Task: estimate the DFT-r2SCAN result for SiGe (space group F-43m) doped with O to 1.5×10²¹ cm⁻³ (6.25% substitution of Si) (ordered alloy, periodic array of neutral dopants, at the undoped r2SCAN lattice, second-lowest competing form, site symmetry -43m) (remark: not checked against measurements).
Answer: energy relative to the favored configuration with site symmetry mm2 0.10 eV, average first-shell distance around oxygen 2.221 Å and magnitude of the O off-centring from the lattice site 0.00 Å